reaction Rh(CH2CHCHCH2)(Cp)* → Rh(CH2CHCHCH)(Cp)* + H* on Rh(111) precovered with 5.7 NH per nm², 1.57 nm² cell by rev-vdW-DF2 => C-H separation at the saddle point for the dissociating bond 1.50 angstrom, abs(ν_imag) at the TS, rigid slab 864 1/cm, net QTAIM charge on the adsorbate in the transition state -0.36 e, ZPE(TS) − ZPE(reactant state) -0.16 eV
Q³ α-cristobalite SiO2(101) surface (4.9 SiOH nm⁻²), band of the antisymmetric C-H stretch of CH3 bonded to N (the lower in wavenumber of 2 such; 4 modes per cell) at the reacting site after the step O-SiMe3* + SiH(NMe2)3 → O-SiH(NMe2)2* + SiMe3(NMe2) (earlier: SiMe3(NMe2) binds at O-H and loses NMe2 as HNMe2), 1.6 nm² cell by r2SCAN+rVV10 (remark: such values missed their lab check in r2SCAN+rVV10; the product may have lower forms) => intensity-weighted mean harmonic frequency 3019 1/cm, fundamental frequency in the Morse oscillator model 2888 1/cm, ω_harm (D in place of H) 2235 1/cm
Si/C co-substituted wurtzite AlN (8.33% of cation sites Si, 8.33% of anion sites C), stress-free, one quasi-random Al44Si4C4N44 cell, uniform polarization reversal through the layered hexagonal structure by r2SCAN+rVV10 (remark: this method missed its lab check; real films switch at far lower fields) => forward intrinsic coercive field (maximum-slope estimate from the switching path) 31.2 MV/cm, backward intrinsic coercive field (maximum-slope estimate from the switching path) 31.6 MV/cm
monoclinic HfO2 in P21/c, monoclinic, barium–fluorine complex (Ba(Hf)–F(O)), in its lowest form at each charge by DD-r2SCAN (remark: not checked against measurements) => lowest principal value of the elastic dipole tensor for q = -3, E_F = E_VBM (positive = expansive) 23.9 eV, elastic dipole tensor, middle principal component, q = -3, E_F at VBM, positive if the defect expands the lattice 27.3 eV, P_1 in the -3 charge state for E_F = E_v (elastic dipole principal values ordered P_1 ≥ P_2 ≥ P_3, positive for dilatation of the crystal) 36.2 eV
adsorbate-free Ir(111), band of the bend of CH bonded to two C and Pt (mixed with the bend of CH bonded to two C and Ir; the 3rd highest in wavenumber of 4 such; 2 modes per cell) at the reacting site after the step Pt(MeCp)Me3 → Pt(MeCp)Me2* + Me*, 1.0 nm² cell by r2SCAN+rVV10 (remark: such values missed their lab check in r2SCAN+rVV10; other bonds also changed, which the equation doesn't show; the product may have lower forms) => position of the band's lowest-lying mode in the harmonic approximation 905 1/cm, maximum harmonic wavenumber among the band's modes 925 1/cm
bulk BP (F-43m) in which 1.56% of the phosphorus sites are occupied by selenium (impurity density 6.7×10²⁰ cm⁻³), periodic array of neutral dopants, at the undoped r2SCAN lattice by r²SCAN (remark: not checked against measurements) => shift of the Fermi level relative to the conduction band edge due to spin-orbit coupling (rigid-band undoped host, same electron count) 0.000 eV
monoclinic ZrO2, gallium–nitrogen complex (Ga(Zr)–N(O)), charge +1, spin 1/2, on the O site with 3 Zr at a mean 2.09 Å, about C1 symmetry, nucleus: Zr with 6 O at 2.03 to 2.30 Å and 1 N at 2.23 Å, 2.23 Å from the atom with the most spin by DD-PBE0 on HSE06 geometries (remark: this charge is never the stable one; the isotropic part is numerically unsure by about 3 MHz; the isotropic part lacks core polarization) => ⁹¹Zr isotropic hyperfine coupling constant 6.91 MHz
antimonselite (Sb2Se3), substitutional strontium impurity at the antimony site, on the 4c site with 6 Se neighbours at a mean 2.95 Å, with the pure elements as reservoirs by rev-vdW-DF2 with HSE06 band edges (remark: not checked against measurements) => ΔH_f (E_F = E_VBM + E_g/2) -3.42 eV, favoured charge state with the Fermi energy at the middle of the band gap -1 e
KTaO3 in Pm-3m, cubic, mode I cleavage on (100), cubic perovskite structure, with a stepped cut in a cell of 5.64 × 5.64 Å by HSE06 on r2SCAN geometries (remark: not checked against measurements; may depend on the slab's thickness) => relaxed W_sep (two-surface total, lowest-energy r2SCAN geometry found) 2.10 J/m2
amorphous InGaZnO4 surface with 6.9 OH groups per nm², band of the antisymmetric C-H stretch of CH3 bonded to C (6 modes per cell) at the reacting site after the step O-H* + Si(OEt)4 → O-Si(OEt)3* + EtOH, 1.2 nm² cell by rev-vdW-DF2 (remark: one small patch, and a learned potential made the glass; the product may have lower forms) => average length of the bonds undergoing the stretching vibration 1.103 angstrom
Si, sulfur–tellurium complex (S(Si)–Te(Si)), charge +1, spin 1/2, about Cs symmetry, nucleus: Si with 1 S at 2.31 Å and 3 Si at 2.33 to 2.35 Å, with the most spin, mean of 2 alike by r2SCAN on HSE06 geometries (remark: probably depends on the cell's size; sensitive to the k-mesh; the isotropic part lacks core polarization) => ²⁹Si isotropic hyperfine coupling constant -33.7 MHz, b(²⁹Si) (A∥ = a + 2b) -9.14 MHz
12.8 S atoms nm⁻² on initially bare CoSi2(111) ending in a Si-Co-Si trilayer, reaction H2S(g) → S(surface) + H2(g), 1.10 nm² cell by r2SCAN+rVV10 (remark: not checked against measurements; a rebuilt layer, which a real surface needn't reach) => mean energy change of the reaction on going from zero to this coverage -0.96 eV
amorphous Ga-Zn-O with Ga:Zn = 1:1, O atom (neighbours Ga at 1.84 Å (which has 4 O), Zn at 1.90 Å (4 O), Zn at 1.92 Å (5 O)), defect-free, quenched sample 4, 1 eV broadening, energy scale calibrated to ZnO's measured peak by r2SCAN with half a core hole (remark: not checked against measurements; a learned potential made the glass) => O K-edge absorption cross section at the 1st of 2 peaks 1.43 Mb, oxygen K-edge photoabsorption cross section at peak 2 of 2 0.45 Mb
stepped Ni(100) surface with a single Ti adatom at a close-packed step by RPBE (remark: the same calculation in r2SCAN+rVV10 missed its lab check on metal adatoms) => adsorption energy of the adatom attached to the step from the lower terrace, free-atom reference (negative = bound) -5.713 eV
In-Ga-Zn oxide (amorphous, 2:1:2 metal atomic ratio), O atom (bonded to 2 In, 1 Ga and 1 Zn; 2.76 Å from the defect) at interstitial H (charge -1; as a hydroxyl; nearest metals Zn at 2.6 Å, Zn at 2.7 Å, In at 2.7 Å, Ga at 3.0 Å and Zn at 3.2 Å) by r²SCAN (remark: not checked against measurements; a learned potential made the glass; it may ionize in a larger cell; metals trap two of the electrons, and in HSE06 such forms are almost never as stable as charge +1; includes a lasting rearrangement of the glass; without the cell's charged background, about 0.2 eV higher per unit of positive charge; with the core hole its sign may differ) => O 1s BE shift (initial state only) vs. mean O BE of the defect-free film 0.51 eV, defect-induced initial-state shift in the O 1s binding energy of the same atom 0.03 eV
tetragonal rutile SnO2, substitutional calcium impurity at the tin site, charge 0, spin 1, about C2v symmetry, nucleus: Sn with 6 O at 2.00 to 2.09 Å, 3.67 Å from the atom with the most spin, mean of 4 alike by r2SCAN on HSE06 geometries => spin-up minus spin-down electron count in the atom's Voronoi cell -0.001 electrons
Mo3Si in Pm-3n, Sb on Mo's site by r²SCAN (remark: not checked against measurements) => solution energy of Sb relative to bulk Sb and bulk Mo 3.69 eV
the second transition state in the aqueous cleavage of the B-O bond of BF2-OSi(OH)3 (a cluster model of borosilicate glass) by two HF, 3 further explicit waters, etchant at 1 mol/L, its parts already together, associative path; at this point: 2 H transfers by ωB97M-V/SMD//B3LYP-D4 => bond order (Wiberg) of the B–O linkage to the departing fragment 0.65, net atomic charge of the boron centre from intrinsic atomic orbitals 1.09 e, charge of the departing O atom in the intrinsic atomic orbital basis -0.81 e
gas-phase dissociative ionization e⁻ + BMe2(Me-amd) → BMe2 + Me-amd⁺ (rearranged) + 2 e⁻, Me-amd: N,N'-dimethylacetamidinato by CCSD(T)//ωB97X-D3(BJ) (remark: not checked against measurements) => thermochemical threshold E_th(0 K) 13.40 eV
a-SiO2 (1 OH per 6 Si, Si36O75H6 supercell), reaction Si-O + CH3OH → Si-OCH3 + H-O of one molecule with one Si-O bond, at one 1.61 Å bond picked for a low product, with the attacked Si bonded to 4 O, and the leaving O to 2 Si at an angle of 141° to the bond by PBE0-D3(BJ) on r2SCAN+rVV10 geometries (remark: not checked against measurements; the glass is a bond-switching model) => relative energy ΔE of the reactant complex (free gas + empty glass = 0) -0.23 eV
Ge(100)-(2×1), SH + H on every dimer, non-alternating (all SH on the same side of the dimer row), reaction S-H* + WF6 → S-WF5* + HF (first ligand exchange), 1.28 nm² cell by RPBE//r2SCAN+rVV10 (remark: r2SCAN+rVV10 missed its lab check on barriers) => activation energy from the adsorbed state 1.53 eV, apparent activation energy (TS relative to the separated reactants) 1.83 eV, backward barrier from the adsorbed products 0.42 eV, effective energy barrier including the desorption step (largest climb from any state to any later state) 1.83 eV
clean MgO(100), O atom (bonded to C and Ti, and to Mg of the surface; one of 4 alike) of intact adsorbed Ti(OiPr)4, coverage 0.57 per nm² by r2SCAN ΔSCF on r2SCAN+rVV10 geometries (remark: its lab check passed, but had no case like this) => O 1s binding energy (referenced to the vacuum level of the adsorbate-free surface, calibrated to one measured line) 535.47 eV, O 1s CLS relative to the substrate component 1.60 eV, initial-state term of ΔE_B(O 1s) relative to the substrate line 1.81 eV, final-state (screening) contribution to the O 1s binding energy shift from the substrate line -0.21 eV
Ru(0001) with 0.25 ML of O in hcp hollows, (2×2), band of the symmetric N-C stretch of CH3 bonded to N (4 modes per cell) at the reacting site after the step Ti(NMe2)4 → Ti(NMe2)3* + NMe2*, 1.0 nm² cell by GGA-PBEsol (remark: not checked against measurements; the product may have lower forms) => per-cell infrared absorption intensity for light polarized normal to the surface 37 km/mol
amorphous Ga-Zn-O with Ga:Zn = 1:2, O atom (bonded to 4 Zn; 3.83 Å from the defect) at an O vacancy with one H 3.8 Å away (charge -1; as H on metal; the missing O was bonded to 2 Ga and 1 Zn; the metals nearest to the vacant site are Zn at 1.7 Å, Ga at 1.8 Å, Zn at 2.1 Å, Zn at 2.4 Å and Zn at 2.8 Å) by r²SCAN (remark: not checked against measurements; a learned potential made the glass; metals trap two of the electrons, and in HSE06 such forms are almost never as stable as charge +1; without the cell's charged background, about 0.2 eV higher per unit of positive charge; with the core hole its sign may differ) => O 1s BE shift (initial state only) vs. mean O BE of the defect-free film 0.30 eV, defect-induced initial-state shift in the O 1s binding energy of the same atom 0.26 eV
Ta in Im-3m, cubic, Mo randomly substituted for Ta, 3.0 per 100 lattice sites by LDA on PBEsol geometries => N(E_F) 1.2 states/(eV atom)
Cl dopant at the O site of amorphous In-Ga-O with cation ratio In:Ga = 1:5, at an O site originally bonded to Ga at 1.83 Å, Ga at 1.95 Å, Ga at 1.95 Å by HSE06 (remark: a learned potential made the glass; not checked against measurements; one site in one model; one of its charges may have a lower form; includes a lasting rearrangement of the glass) => (+1/-1) level's depth below the conduction band minimum -0.56 eV
polar orthorhombic (Pca21) HfO2 with Ba on 6.25% of the cation sites and compensating vacancies on 3.12% of the O sites, clamped to the polar phase's (111) plane at +2% biaxial strain, in its own lowest orientation, one quasi-random Hf30Ba2O62 cell by r2SCAN+rVV10 => effective number of nearest neighbors of Ba 7.3, average bond length of Ba 2.638 angstrom, effective number of nearest neighbors of Hf 6.4, average bond length of Hf 2.128 angstrom, effective number of nearest neighbors of O 3.2, average bond length of O 2.131 angstrom
gallium interstitial in amorphous TiSi, relaxed from the largest voids, mean over sites by r²SCAN (remark: this method missed its lab check; a learned potential made the glass; single hops understate the barrier to diffusion) => lowest barrier for a single hop 0.99 eV, saddle-point energy of the lowest-barrier hop relative to bulk Ga 1.60 eV
Sc/V co-substituted Pca2₁ HfO2 (Sc on 6.25% of cation sites, V on 6.25% of cation sites), stress-free, one quasi-random Hf28Sc2V2O64 cell, uniform polarization reversal with the polar and spacer layers swapping roles by r2SCAN+rVV10 => mean displacement of the anion sublattice relative to the cation sublattice 0.494 angstrom, Z* of an anion averaged over its travel -1.92 e
adsorbate-free Mo(110), band of the symmetric N-C stretch of CH3 bonded to N (one mode per cell) at the reacting site before the step NMe2* → MeN=CH2* + H* (earlier: NMe2 is adsorbed alone), 1.1 nm² cell by GGA-PBEsol (remark: not checked against measurements) => per-cell infrared absorption intensity for light polarized normal to the surface 6.5 km/mol
hydroxylated α-Al2O3(0001), with 15.3 bridging OH per nm², reaction O-H* + Sn(tBu)(NMe2)3 → O-Sn(tBu)(NMe2)2* + HNMe2 (first ligand exchange), 1.37 nm² cell by r2SCAN+rVV10 (remark: other bonds change too) => equilibrium length of the product's newly created Sn-O bond 1.98 angstrom
amorphous In-Zn-O with In:Zn = 5:1, O atom (bonded to 4 In; 2.75 Å from the defect) at an O vacancy (charge +2; the missing O was bonded to 2 In and 1 Zn; nearest metals Zn at 2.3 Å, In at 2.5 Å, In at 2.9 Å, Zn at 3.2 Å and In at 3.2 Å) by LAK on r2SCAN geometries (remark: such values missed their lab check; a learned potential made the glass) => ¹⁷O NMR quadrupolar coupling parameter C_Q 3.18 MHz